Computed values

With rev-vdW-DF2//r2SCAN+rVV10, we obtain for the reaction F* + Hf(NEtMe)4 → NEtMe* + HfF(NEtMe)3 (Hf(NEtMe)4 = tetrakis(ethylmethylamido)hafnium) on F-terminated amorphous HfO2 (6.7 F nm⁻²) (1.19 nm² cell) (remark: not checked against measurements; one patch of a glass that a learned potential made; the slab has a lower form) a reaction energy to the adsorbed products, relative to the separated reactants of -1.91 eV, a ΔE, separated reactants → separated products of -0.29 eV and a ΔE_des (gaseous product) of 1.61 eV.